{"compound": "Si(100)-(2×1), with one Cl on each dimer atom", "system": "surface Si atom (bonded to Cl and 2 Si, and to S of the adsorbate; 1.9 Å below the adsorbate-free surface's top heavy atom; one of 2 alike) beside adsorbed atomic S, coverage 0.85 per nm²", "method": "r2SCAN on r2SCAN+rVV10 geometries", "remark": "a bond of the surface opens", "Si Bader charge (ground state) [e]": 1.36, "final-state Bader charge of Si, including the core-hole charge [e]": 0.12}